Calculated properties

BaRh4SO7 (Cm, monoclinic), intermediate pair / GGA-PBEsol (remark: doubtful: the cells may differ in a second way, such as a distortion that only some of them made, so their differences needn't come from the stated change) / interaction energy of the pair (negative for attraction) 0.212 eV
TaPt3Se6Te2 (P3m1) / r2SCAN+D3(BJ) / density of states within about 0.4 eV of the Fermi level 0.341 states/eV per atom
Ca3NiGa3 (P-1, triclinic), Pd_Ni, 1-in-4 replacement / HSE / density of states within about 0.4 eV of the Fermi level 0.478 states/eV per atom
TiMo(010) surface (Pmmn, orthorhombic), t_film = 4.4 Å / HSE / work function 4.49 eV
La2Pt3Zn2 (P2_1/m, monoclinic) / GGA-PBEsol / density of states within about 0.4 eV of the Fermi level 0.516 states/eV per atom
CaTiF6 (C2/m, monoclinic) / r²SCAN / computed widest gap near the Fermi level 5.390 eV / computed gap between filled and empty levels 5.390 eV
InGa5P6 (P-4m2, tetragonal), V_Ga^× (site 1 of 3), 24 atoms per supercell, pure elements as reference / HSE (remark: doubtful: it includes the strain energy of another functional's geometry) / formation energy 5.33 eV
Ca3SiO (Imma), Bi substituting for Si, 1 in 8 / r²SCAN / lattice constant a 6.661 Å / lattice constant b 9.414 Å / lattice constant c 6.672 Å / mean distance from the doped site to its 12 nearest neighbours 3.416 Å / change in volume per atom 0.849 %
CuRhF6 (R-3, rhombohedral) / r²SCAN / largest spin moment on one atom 0.934 μB
full-Heusler HfPd2Sn / HISS / density of states within about 0.2 eV of the Fermi level 0.269 states/eV per atom / mean Fermi velocity 6.903 10⁵ m/s
YScPd4Sn2(11-20) surface (R-3m, rhombohedral), t_film = 4.6 Å / GGA-PBEsol (remark: doubtful) / density of states within about 0.2 eV of the Fermi level 0.535 states/eV per atom
HfPt6Cu (P4/mmm, tetragonal), Cu_Pt^× (next to 4 Hf and 8 Pt), 32-atom supercell / HSE / density of states within about 0.4 eV of the Fermi level 0.588 states/eV per atom
Cu3Au-type Pt3Sn, Ge_Sn, 1-in-8 replacement / r2SCAN+SOC / density of states within about 0.4 eV of the Fermi level 0.330 states/eV per atom
Al4Hf2ZrC6 (R-3m), neutral Zr vacancy, 52-atom cell, from the pure elements / GGA-PBEsol / formation energy 9.84 eV
SrMgZnCuSi2 (C2/m, monoclinic) / AM05 / computed band gap 0.00 eV
TaOCl2Br (C2/m, monoclinic), Se_Cl (2-fold site), 1-in-12 replacement / LDA / substitution energy 2.86 eV